First-principles data

Within r2SCAN+rVV10, amorphous Ge13S50Te37 (remark: a learned potential made the glass) is found to have an isochoric specific heat capacity from harmonic phonons at 500 K of 0.332 J g⁻¹ K⁻¹ and an isochoric specific heat capacity from harmonic phonons at 600 K of 0.336 J g⁻¹ K⁻¹.
Within r2SCAN+rVV10, amorphous (ZnO)0.625(SnO2)0.239(Ga2O3)0.074(Al2O3)0.062 (remark: a learned potential made the glass) is found to have an isochoric specific heat capacity from harmonic phonons at 100 K of 0.207 J g⁻¹ K⁻¹, an isochoric specific heat capacity from harmonic phonons at 150 K of 0.302 J g⁻¹ K⁻¹, an isochoric specific heat capacity from harmonic phonons at 200 K of 0.375 J g⁻¹ K⁻¹, an isochoric specific heat capacity from harmonic phonons at 250 K of 0.430 J g⁻¹ K⁻¹, an isochoric specific heat capacity from harmonic phonons at 300 K of 0.471 J g⁻¹ K⁻¹ and an isochoric specific heat capacity from harmonic phonons at 400 K of 0.522 J g⁻¹ K⁻¹.